Computed values

Within DFT (PBEsol), rhombohedral Pt3MgCaO8 (R3m) is found to have a mean electron effective mass of 1.10 m_e.
When unstrained WO3 (P21/c) is measured, the electron mass is 0.9 m_e (298 K, approximate value). cubic tungsten trioxide (-1% [110] uniaxial strain) was studied in vdW-DF-C09 (remark: doubtful), where its mean electron effective mass equals 0.22 m_e.
Within PBE+D3(BJ), hexagonal Mo2SSe3 (P-6m2) (+0.75% (0001) biaxial strain) is found to have a mean electron effective mass of 0.71 m_e.
Measurements on ZnO (wurtzite, P63mc) find an electron mass of 0.28 m_e (isotropic). hexagonal ZnO (zinc oxide) (P6_3mc) was studied in DFT (r2SCAN), where its mean electron effective mass equals 0.18 m_e.
Within GLLB-SC, matlockite (PbFCl) (P4/nmm) is found to have a mean electron effective mass of 0.47 m_e.
Within DFT (PBEsol), tetragonal Cu2Na2SeTe (P4mm) is found to have a mean electron effective mass of 0.08 m_e.
Within DFT (PBEsol), rhombohedral GaInO3 (R-3) (+1% (0001) biaxial strain) is found to have a mean electron effective mass of 0.17 m_e.
Within revPBE, Pb2SnTiO6 (P4/mmm) is found to have a mean electron effective mass of 0.30 m_e.
orthorhombic MgCaAsI (Pmm2) was studied in AM05, where its mean electron effective mass equals 0.21 m_e.
Within DFT (PBE), La2YAlO6 (P4/mmm) is found to have a mean electron effective mass of 0.66 m_e.
Within DFT (PBEsol), orthorhombic Ti3HfO8 (Cmmm) (+1.5% (010) biaxial strain) (remark: doubtful) is found to have a mean electron effective mass of 1.03 m_e.
Within DFT (PBEsol), tetragonal Ti3Sr2BaO9 (P4/mmm) (+1.5% [110] uniaxial strain) is found to have a mean electron effective mass of 0.55 m_e.
vacancy-ordered double perovskite cesium platinum iodide (+1.6% (111) biaxial strain) was studied in DFT (PBEsol), where its mean electron effective mass equals 0.35 m_e.
Within DFT (PBE), rhombohedral Zr4HfO10 (R-3m) is found to have a mean electron effective mass of 0.87 m_e.
Within r²SCAN+rVV10, tetragonal LaOBiS2 (P4/nmm) is found to have a mean electron effective mass of 0.24 m_e.
tetragonal Pb2ScSbO6 (P4/mmm) was studied in optB88-vdW, where its mean electron effective mass equals 0.33 m_e.
Within vdW-DF2, orthorhombic Zn3CdO4 (Amm2) (-0.5% (001) biaxial strain) is found to have a mean electron effective mass of 0.09 m_e.
Within rev-vdW-DF2, Sc6Se2Te7 (C2/m) (remark: doubtful) is found to have a mean electron effective mass of 0.49 m_e.
monoclinic TaAlCl8 (P2) was studied in DFT-LDA (remark: doubtful), where its mean electron effective mass equals 2.96 m_e.
Within DFT (PBEsol), monoclinic Zn2MgBe2O5 (Cm) (+1.5% (001) biaxial strain) is found to have a mean electron effective mass of 0.35 m_e.
rhombohedral GaBN2 (R3m) was studied in DFT (r2SCAN), where its mean electron effective mass equals 0.43 m_e.
Within DFT (PBEsol), tetragonal NbTaNa2O6 (P4/mmm) (-1.5% (001) biaxial strain) (remark: doubtful) is found to have a mean electron effective mass of 0.38 m_e.
monoclinic TiZr2HfO8 (Pm) (-1.5% (100) biaxial strain) was studied in DFT (PBEsol) (remark: doubtful), where its mean electron effective mass equals 3.19 m_e.
Within DFT (r2SCAN), monoclinic PtHfS4 (P2/m) is found to have a mean electron effective mass of 0.43 m_e.